Compound	Symmetry	System	Method	Remark	Result
Pt	Fm-3m	free-standing 1.95 nm diameter [110] nanowire, 55 atoms per repeat, 300 K, current along the wire	RPBE on rescaled PBEsol geometries	not checked against measurements; the k-mesh may miscount a channel	ballistic electrical conductance for a chemical potential shift of -0.2 eV 53.2 G₀; ballistic electrical conductance for a chemical potential shift of -0.1 eV 51.9 G₀; ballistic electrical conductance for a chemical potential shift of +0.1 eV 44.8 G₀; ballistic electrical conductance for a chemical potential shift of +0.2 eV 41.2 G₀
W	Im-3m	free-standing 1.28 nm diameter [110] nanowire, 36 atoms per repeat, 300 K, current along the wire	DFT-r2SCAN	not checked against measurements; magnetic here, unlike the bulk, perhaps spuriously; the k-mesh may miscount a channel	ballistic electrical conductance for a chemical potential shift of -0.2 eV 8.75 G₀; ballistic electrical conductance for a chemical potential shift of -0.1 eV 7.89 G₀; ballistic electrical conductance for a chemical potential shift of +0.1 eV 6.47 G₀; ballistic electrical conductance for a chemical potential shift of +0.2 eV 6.32 G₀
Ir	Fm-3m	free-standing 0.45 nm diameter [110] nanowire, 3 atoms per repeat, 300 K, current along the wire	PBEsol on rescaled r2SCAN geometries	not checked against measurements; the relaxation wasn't fully converged; functionals differ widely on its moments	ballistic Landauer conductance 4.39 G₀; G_ballistic/A 2.18 ×10¹⁵ S/m²; ballistic conductance per unit area relative to bulk 1.07; conductivity normalised by its bulk value at the same constant τ 0.502; percentage of ballistic conductance carried by majority-spin electrons 64 %
WSi₂	I4/mmm	freestanding 1.26-nm-diameter nanowire oriented along the [110] direction, 42 atoms per repeat, as W14Si28, 300 K, current along the wire	DFT-r2SCAN	not checked against measurements; magnetic here, unlike the bulk, perhaps spuriously; functionals differ widely on its moments; its moments gain little, and may vanish with more k-points; the k-mesh may miscount a channel	ballistic Landauer conductance 2.59 G₀; G_ballistic/A 0.162 ×10¹⁵ S/m²; ballistic conductance per unit area relative to bulk 1.23; conductivity normalised by its bulk value at the same constant τ 0.271; percentage of ballistic conductance carried by majority-spin electrons 64 %
CoAl	Pm-3m	free-standing 0.93 nm diameter [110] nanowire, 24 atoms per repeat, as Al12Co12, 300 K, current along the wire	RPBE on rescaled PBEsol geometries	not checked against measurements	ballistic electrical conductance for a chemical potential shift of -0.2 eV 5.91 G₀; ballistic electrical conductance for a chemical potential shift of -0.1 eV 5.39 G₀; ballistic electrical conductance for a chemical potential shift of +0.1 eV 5.60 G₀; ballistic electrical conductance for a chemical potential shift of +0.2 eV 5.51 G₀
PtSi	Pnma	freestanding 0.45-nm-diameter nanowire oriented along the [100] direction, 6 atoms per repeat, as Pt3Si3, 300 K, current along the wire	RPBE on rescaled r2SCAN geometries	not checked against measurements; partly reconstructed from the ideal cut	ballistic electrical conductance for a chemical potential shift of -0.2 eV 0.600 G₀; ballistic electrical conductance for a chemical potential shift of -0.1 eV 0.0303 G₀; ballistic electrical conductance for a chemical potential shift of +0.1 eV 0.0224 G₀; ballistic electrical conductance for a chemical potential shift of +0.2 eV 0.524 G₀
Rh	Fm-3m	free-standing 0.63 nm diameter [110] nanowire, 6 atoms per repeat, 300 K, current along the wire	PBEsol on rescaled r2SCAN geometries	not checked against measurements; functionals differ widely on its moments	ballistic Landauer conductance 6.99 G₀; G_ballistic/A 1.79 ×10¹⁵ S/m²; ballistic conductance per unit area relative to bulk 0.768; conductivity normalised by its bulk value at the same constant τ 0.333; max(Gup, G_down)/G_total in the ballistic limit 50 %
Pd₂Si	P6̄2m	freestanding 0.58-nm-diameter nanowire oriented along the [21̄1̄0] direction, 12 atoms per repeat, as Pd8Si4, 300 K, current along the wire	PBEsol + non-self-consistent spin-orbit coupling on rescaled r2SCAN geometries	not checked against measurements; partly reconstructed from the ideal cut	ballistic electrical conductance for a chemical potential shift of -0.2 eV 0.775 G₀; ballistic electrical conductance for a chemical potential shift of -0.1 eV 1.64 G₀; ballistic electrical conductance for a chemical potential shift of +0.1 eV 1.67 G₀; ballistic electrical conductance for a chemical potential shift of +0.2 eV 1.07 G₀